First-principles data

- beta-Y2Si2O7 (C2/m): GW (G₀W₀@r2SCAN) computed energy gap 7.64 eV